Task: estimate the r²SCAN result for cubic Ag₇Cu₅Ti₄ (space group P4̄3m) (remark: doubtful: the cell and its end members may not have kept one structure).
Answer: mixing enthalpy with respect to Fm3̄m TiCu₃ and Fm3̄m TiAg₃ 77.75 meV per atom